Computed values

ordered In0.4Ga0.6As(100) slab (C2, monoclinic), 18.5 Å film by GGA-PBEsol → surface energy γ 0.83 J/m²
TaNbN (P4/nmm, tetragonal) by GGA-PBEsol (remark: doubtful: it includes the strain energy of another functional's geometry) → formation energy -0.83 eV atom⁻¹
MgYTl(10-10) slab (P-62m, hexagonal), 13.1 Å film by DFT-LDA → density of states within about 0.2 eV of the Fermi energy 0.653 states/eV per atom
ordered In0.2Ga0.8P(100) slab (Imm2, orthorhombic), 7.9 Å film by GGA-PBEsol → IP 5.39 eV
zinc-blende MgSe (F-43m), (110) surface, 16.8 Å film by DFT-LDA → electron affinity χ 3.86 eV
Hg3SeTe2(100) slab (I-4m2, tetragonal), 9.0 Å film by GGA-PBE (remark: doubtful: it includes the strain energy of another functional's geometry) → surface energy γ 0.10 J/m²
HfPtSe4, freestanding sheet by GGA-PBEsol → a 3.711 Å, unit-cell edge length b 12.26 Å, average nearest-neighbour interatomic distance 2.558 Å, thickness between the outermost atoms 3.388 Å, mean interatomic distance between selenium and its 3 nearest neighbouring atoms 2.585 Å
rhombohedral BiFeO3 (R3c), neutral O interstitial, 30-atom cell, from the pure elements by RPBE (remark: doubtful: it includes the strain energy of another functional's geometry) → E_form 1.67 eV
zinc-blende InP(110) slab (F-43m, cubic), 12.5 Å film by GGA-PBEsol → electron affinity χ 4.11 eV [experiment: electron affinity 4.38 eV (single crystal, (110) face, photoelectric threshold minus gap)]
KMn2As2 (I4/mmm) by GGA-PBE (remark: doubtful) → density of states within about 0.4 eV of the Fermi energy 0.572 states/eV per atom
KF (Fm-3m), (001) surface, 8.1 Å film by HSE06@PBE → electron affinity χ 0.71 eV
L12 PdCu3 by GGA-PBEsol → density of states within about 0.4 eV of the Fermi energy 0.381 states/eV per atom
RuRh(100) slab (C2, monoclinic), 5.7 Å film by DFT-LDA → work function 5.12 eV
MgInAl10 (C2/m, monoclinic) by MACE-MPA-0 (machine-learned potential) → Voigt–Reuss–Hill shear modulus 22.45 GPa, E_Hill 61.00 GPa, ω_max(Γ) of the simulation cell 282.4 cm⁻¹, alloy formation enthalpy from the P2/m parent compounds InAl5 and MgAl5 -8.995 meV atom⁻¹
rock-salt SrTe (Fm-3m), (110) surface, 7.0 Å film by GGA-PBEsol → IP 3.79 eV
zircon-type HfSiO4(110) slab, 11.6 Å film by r2SCAN+rVV10 → electron affinity χ 3.17 eV